## amorphous InGaZnO4 (a-InGaZnO4), Ga atom (bonded to 5 O; 3.96 Å from the defect) at an O vacancy holding one H (charge -1; as H on metal; the missing O was bonded to 1 In, 1 Ga and 1 Zn; nearest metals Ga at 1.4 Å, In at 1.7 Å, Zn at 2.2 Å, Zn at 3.3 Å and In at 3.5 Å)
LAK on r2SCAN geometries results
remark: such values missed their lab check; a learned potential made the glass; metals trap two of the electrons, and in HSE06 such forms are almost never as stable as charge +1
⁷¹Ga QCC (C_Q): -9.9 MHz

## amorphous In-Ga-Zn oxide (In:Ga:Zn = 4:1:1), Ga atom (bonded to 4 O at 1.82 to 1.93 Å), defect-free, quenched sample 3
HSE06 on r2SCAN geometries results
remark: such values missed their lab check; a learned potential made the glass
⁷¹Ga QCC (C_Q): 21.4 MHz

## amorphous Ga-Zn-O with Ga:Zn = 5:1, Ga atom (bonded to 4 O; to 5 O without the defect; 3.94 Å from the defect) at an O vacancy (charge 0; the missing O was bonded to 2 Ga and 2 Zn; nearest metals Zn at 1.6 Å, Ga at 1.6 Å, Zn at 2.2 Å, Ga at 2.3 Å and Ga at 3.2 Å)
HSE06 on r2SCAN geometries results
remark: such values missed their lab check; a learned potential made the glass
⁷¹Ga QCC (C_Q): 20.4 MHz

## a-In–Ga–Zn–O with cation ratio In:Ga:Zn = 1:2:1, Ga atom (bonded to 4 O; 2.79 Å from the defect) at interstitial H (charge -1; as a hydroxyl; nearest metals Ga at 2.4 Å, In at 2.5 Å, Ga at 2.8 Å, Ga at 2.9 Å and In at 3.0 Å)
r²SCAN results
remark: such values missed their lab check; a learned potential made the glass; it may ionize in a larger cell; metals trap two of the electrons, and in HSE06 such forms are almost never as stable as charge +1; includes a lasting rearrangement of the glass; the sign means little, as η is near 1
⁷¹Ga QCC (C_Q): 9.2 MHz
ηQ: 0.96